Ti2Cu (Fmmm) by r²SCAN -> electronic DOS in a window of about ±0.4 eV centered on the Fermi energy 0.655 states/eV per atom
Al6P2As3Sb (Pmm2) by GGA-PBEsol -> polycrystalline longitudinal elastic wave velocity v$_{l}$ 6.033 km s⁻¹, shear sound speed (polycrystalline) 3.378 km s⁻¹, Debye temperature (elastic) 393.6 K